DFT results

## amorphous InGaZnO4 (cooled at 270 K/ps), Ga atom (neighbours O at 1.87, 1.88 and 1.91 Å; H at 1.52 Å; nearest metal Ga at 2.89 Å; 1.52 Å from the defect) at interstitial H (charge -1; as H on metal; nearest metals Ga at 1.5 Å, Zn at 2.5 Å, In at 2.6 Å, Zn at 2.9 Å and In at 3.3 Å)
LAK on r²SCAN geometries results
remark: such values missed their lab check; a learned potential made the glass; usually not the lowest form at this charge
⁷¹Ga quadrupolar coupling constant C_Q: -35.8 MHz
quadrupolar asymmetry: 0.54

## non-crystalline In–Ga–Zn oxide with [In]:[Ga]:[Zn] = 1:4:1, Ga atom (bonded to 5 O at 1.88 to 2.06 Å), defect-free, quenched sample 1
r2SCAN results
remark: such values missed their lab check; a learned potential made the glass
⁷¹Ga quadrupolar coupling constant C_Q: 26.5 MHz
quadrupolar asymmetry: 0.17

## Ga$_{2}$O$_{3}$ (amorphous), Ga atom (neighbours O at 1.84, 1.89 and 1.90 Å; H at 1.56 Å; nearest metal Ga at 3.03 Å; 1.56 Å from the defect) at an O vacancy holding one H (charge +1; as H on metal; the missing O was bonded to 3 Ga; nearest metals Ga at 1.9 Å, Ga at 2.2 Å, Ga at 2.3 Å, Ga at 3.3 Å and Ga at 3.7 Å)
HSE06 on r²SCAN geometries results
remark: such values missed their lab check; a learned potential made the glass
⁷¹Ga quadrupolar coupling constant C_Q: 25.5 MHz
quadrupolar asymmetry: 0.77

## amorphous In-Ga-Zn oxide (In:Ga:Zn = 3:1:2), Ga atom (bonded to 4 O; 3.88 Å from the defect) at an O vacancy (charge +2; the missing O was bonded to 3 In and 1 Ga; nearest metals Ga at 2.2 Å, In at 2.3 Å, In at 2.4 Å, In at 2.5 Å and Zn at 3.2 Å)
LAK on r²SCAN geometries results
remark: such values missed their lab check; a learned potential made the glass
⁷¹Ga quadrupolar coupling constant C_Q: 22.4 MHz

## non-crystalline In–Ga–Zn oxide with [In]:[Ga]:[Zn] = 2:1:1, Ga atom (bonded to 4 O at 1.82 to 1.96 Å), defect-free, quenched sample 7
r2SCAN results
remark: such values missed their lab check; a learned potential made the glass
⁷¹Ga quadrupolar coupling constant C_Q: 20.3 MHz
quadrupolar asymmetry: 0.84

## non-crystalline In–Ga–Zn oxide with [In]:[Ga]:[Zn] = 2:2:1, Ga atom (bonded to 4 O at 1.85 to 1.89 Å), defect-free, quenched sample 2
r2SCAN results
remark: such values missed their lab check; a learned potential made the glass
⁷¹Ga quadrupolar coupling constant C_Q: -16.1 MHz
quadrupolar asymmetry: 0.47

## non-crystalline In–Ga–Zn oxide with [In]:[Ga]:[Zn] = 1:1:2, Ga atom (bonded to 4 O; 3.94 Å from the defect) at an O vacancy holding one H (charge +1; as H on metal; the missing O was bonded to 1 In and 2 Zn; nearest metals Zn at 1.8 Å, Zn at 1.9 Å, In at 2.8 Å, Zn at 2.8 Å and Zn at 3.3 Å)
LAK on r²SCAN geometries results
remark: such values missed their lab check; a learned potential made the glass
⁷¹Ga quadrupolar coupling constant C_Q: 7.8 MHz

## non-crystalline In–Ga–Zn oxide with [In]:[Ga]:[Zn] = 2:3:1, Ga atom (neighbours O at 1.89, 1.90, 1.90 and 2.00 Å; H at 1.69 Å; nearest metal Ga at 2.87 Å; 1.69 Å from the defect) at an O vacancy holding one H (charge -1; as H on metal; the missing O was bonded to 1 In and 2 Ga; nearest metals Ga at 2.0 Å, In at 2.1 Å, Ga at 2.2 Å, Ga at 2.6 Å and Ga at 3.4 Å)
HSE06 on r²SCAN geometries results
remark: such values missed their lab check; a learned potential made the glass; it may ionize in a larger cell; metals trap two of the electrons, and in HSE06 such forms are almost never as stable as charge +1
⁷¹Ga quadrupolar coupling constant C_Q: 18.5 MHz
quadrupolar asymmetry: 0.28